PET-MAD-S 1.6 (machine-learned potential) predicts that Cd2ZnSeTe2 [I-4m2] has a VRH shear modulus G of 18.44 GPa, a Young's modulus (Voigt–Reuss–Hill average) of 48.49 GPa, an elastic tensor component C11 of 71.53 GPa, an elastic tensor component C12 of 21.88 GPa, an elastic tensor component C13 of 36.42 GPa and an elastic tensor component C33 of 60.86 GPa.
PET-MAD-S 1.6 (machine-learned potential) predicts that Au5Ag6Sn [Immm] has a VRH shear modulus G of 21.72 GPa, a Young's modulus (Voigt–Reuss–Hill average) of 60.75 GPa, a Poisson's ratio ν_H in the Hill approximation of 0.399, a polycrystalline P-wave velocity of 3.095 km s⁻¹, a polycrystalline transverse sound velocity of 1.271 km s⁻¹ and a Debye temperature from elastic constants of 163.4 K.